Computed values

When a two-dimensional (2D) nanosheet of Pt1 S2 Se4 Sn2 [Cm] (1 layer) is calculated with PBE+D3(BJ), the mean distance to the nearest neighbour is 2.543 Å, the height between the outermost atoms is 3.245 Å, the lattice constant a is 3.735 Å and the lattice constant b is 19.26 Å.
We ran PBEsol on a two-dimensional (2D) nanosheet of Hf2 S5 Se1 Zr1 and found that its mean distance to the nearest neighbour is 2.544 Å, its height between the outermost atoms is 3.063 Å, its lattice constant a is 6.280 Å, its lattice constant b is 10.88 Å, its mean distance from Se to its 3 nearest neighbours is 2.670 Å and its mean distance from S to its 3 nearest neighbours is 2.535 Å.
When the (10-10) surface of hcp Mg [P63/mmc] (22.0 Å film) is calculated with PBEsol, the mean distance to the nearest neighbour is 3.130 Å, the distance between the film's outermost nuclei is 19.86 Å and the shortest distance between two atoms is 3.113 Å.
When the (11-20) facet of Ge3 Pb1 [P3m1] (4.2 Å film) is calculated with PBEsol, the mean distance to the nearest neighbour is 2.536 Å, the distance between the film's outermost nuclei is 3.085 Å and the shortest distance between two atoms is 2.420 Å.
We ran PBEsol on the (11-20) facet of Al1 Mo1 Nb1 [P3m1] (9.0 Å film) and found that its mean distance to the nearest neighbour is 2.632 Å, its distance between the film's outermost nuclei is 6.723 Å and its shortest distance between two atoms is 2.571 Å.
We ran LDA on a (10-10)-oriented film of Ru (about 9 Å thick, with Co for the outermost Ru) and found that its mean distance to the nearest neighbour is 2.511 Å, its height between the outermost atoms is 7.167 Å and its distance from a replaced site to the nearest atom of the rest of the film is 2.445 Å.
We ran PBE on the (010) facet of Ge2 Pd1 Pt1 [Pmn2_1] (17.4 Å film) and found that its mean distance to the nearest neighbour is 2.515 Å, its distance between the film's outermost nuclei is 16.58 Å and its shortest distance between two atoms is 2.491 Å.
When the (001) facet of Mo1 Si6 Ti2 [C222] (6.5 Å film) is calculated with PBE, the mean distance to the nearest neighbour is 2.574 Å, the distance between the film's outermost nuclei is 4.413 Å and the shortest distance between two atoms is 2.563 Å.
When the (010) facet of FeB-type TiSi [Pnma] (9.1 Å film) is calculated with PBE, the mean distance to the nearest neighbour is 2.461 Å, the distance between the film's outermost nuclei is 7.505 Å and the shortest distance between two atoms is 2.383 Å.
When a (110)-oriented film of B1 P1 (about 11 Å thick, with As for the outermost P) is calculated with PBE, the mean distance to the nearest neighbour is 1.947 Å, the height between the outermost atoms is 10.27 Å and the distance from a replaced site to the nearest atom of the rest of the film is 2.001 Å.
When the (110) facet of zinc-blende GaN (8.0 Å film) is calculated with PBEsol, the mean distance to the nearest neighbour is 1.902 Å, the distance between the film's outermost nuclei is 6.440 Å and the shortest distance between two atoms is 1.844 Å.
We ran PBE+D3(BJ) on a two-dimensional (2D) nanosheet of S3 Sb2 [C2/m] (2 layers) and found that its mean distance to the nearest neighbour is 2.508 Å, its height between the outermost atoms is 15.63 Å and its mean spacing of the layers is 9.010 Å.
When the (10-10) facet of Ca1 Ni2 Si1 [P6_3/mmc] (3.4 Å film) is calculated with PBEsol, the mean distance to the nearest neighbour is 2.398 Å, the distance between the film's outermost nuclei is 2.137 Å and the shortest distance between two atoms is 2.285 Å.
We ran rev-vdW-DF2 on a two-dimensional (2D) nanosheet of ordered GeS0.5Se0.5 [Pmc2_1] (1 layer) and found that its mean distance to the nearest neighbour is 2.469 Å, its height between the outermost atoms is 2.503 Å, its lattice constant a is 3.841 Å and its lattice constant b is 4.249 Å.
When the (010) facet of Ge1 N4 Si2 [P2_1/m] (4.4 Å film) is calculated with PBEsol, the mean distance to the nearest neighbour is 1.709 Å, the distance between the film's outermost nuclei is 3.683 Å and the shortest distance between two atoms is 1.621 Å.
When a two-dimensional (2D) nanosheet of 2H-PbI2 (3 layers) is calculated with r²SCAN+D3(BJ), the mean distance to the nearest neighbour is 3.243 Å, the height between the outermost atoms is 17.97 Å and the mean spacing of the layers is 7.105 Å.
We ran PBE on the (001) facet of C54 TiSi2 [Fddd] (8.6 Å film) and found that its mean distance to the nearest neighbour is 2.515 Å, its distance between the film's outermost nuclei is 6.446 Å and its shortest distance between two atoms is 2.487 Å.
When the (11-20) surface of P2-NaCoO2 [P63/mmc] (4.4 Å film) is calculated with PBE, the mean distance to the nearest neighbour is 1.950 Å, the distance between the film's outermost nuclei is 3.624 Å and the shortest distance between two atoms is 1.804 Å.
When a (100) film of GaAl3 (about 13 Å thick ({211} on the underlying cubic axes), with Ge for the outermost Ga) is calculated with PBE, the mean distance to the nearest neighbour is 2.800 Å, the height between the outermost atoms is 12.11 Å and the distance from a replaced site to the nearest atom of the rest of the film is 2.746 Å.
We ran PBEsol on the (001) facet of Ag1 Ge1 Zr1 [I4/mmm] (21.5 Å film) and found that its mean distance to the nearest neighbour is 2.729 Å, its distance between the film's outermost nuclei is 18.97 Å and its shortest distance between two atoms is 2.707 Å.
When a sheet of Ta2NbSnTe4Se4 is calculated with PBE, the mean distance to the nearest neighbour is 2.702 Å, the height between the outermost atoms is 3.784 Å, the lattice constant a is 6.731 Å, the lattice constant b is 13.63 Å, the mean distance from Nb to its 6 nearest neighbours is 2.797 Å and the mean distance from Sn to its 6 nearest neighbours is 3.005 Å.
We ran PBE on the (010) facet of Pb3 S5 Sn2 [C2/m] (4.2 Å film) and found that its mean distance to the nearest neighbour is 2.672 Å, its distance between the film's outermost nuclei is 2.095 Å and its shortest distance between two atoms is 2.626 Å.
When the (001) facet of Hf2 N2 O1 [C2/c] (4.8 Å film) is calculated with r2SCAN, the mean distance to the nearest neighbour is 1.978 Å, the distance between the film's outermost nuclei is 3.563 Å and the shortest distance between two atoms is 1.939 Å.
We ran PBEsol on the (110) facet of beta-ZrSi [Cmcm] (7.0 Å film) and found that its mean distance to the nearest neighbour is 2.553 Å, its distance between the film's outermost nuclei is 5.507 Å and its shortest distance between two atoms is 2.430 Å.